DFT results

| Crystal | Space group | Theory | Result | experimental value |
|---|---|---|---|---|
| C6H15CdN9O3 | Cc, no. 9 | r²SCAN+rVV10 shifted to the HSE06 gap | onset of direct absorption at 1 per μm 6.03 eV; calculated onset above band gap 0.06 eV; onset of direct absorption at 10 per μm 6.31 eV; direct absorption at 589 nm 0.00 per μm; efficiency of an ideal solar cell 0.5 μm thick by direct absorption 0.0 % | - |
| MnPO4F | P-1, no. 2 | r²SCAN+U | mean Bader basin volume (Mn) 6.5 Å³; mean Bader basin volume (P) 2.7 Å³; mean Bader basin volume (O) 14.2 Å³; mean Bader basin volume (F) 12.1 Å³ | - |
| Zn2MgF6 | P-31m, no. 162 | r2SCAN | gap slope with pressure 29.9 meV/GPa; calculated gap slope with log volume -3.11 eV; calculated least direct gap slope with log volume -3.87 eV; hydrostatic bulk modulus 104 GPa | - |
| K2CuF4 | I4/mmm | r2SCAN | bulk modulus 47 GPa | K2CuF4 (tetragonal): bulk modulus 37.63 GPa (298 K, adiabatic, Hill average of single-crystal constants, Brillouin scattering) |